Computed values

r2SCAN+rVV10 gives the band of the Si-O stretch of OH bonded to Si (3 modes per cell) at the reacting site after the step O-HfCl3* + N2H4 → O-HfCl2(NHNH2)* + HCl (earlier: HfCl4 binds at O-H and loses Cl as HCl) on α-cristobalite SiO2(101) slab bearing 4.9 single silanols (≡Si-OH) per square nanometer of surface (1.6 nm² per periodic cell) (remark: the product may have lower forms) a mean length of the bonds involved in the stretch of 1.618 angstrom and a Cartesian force constant of the bonded pair projected onto the bond axis of 28.0 eV/Å².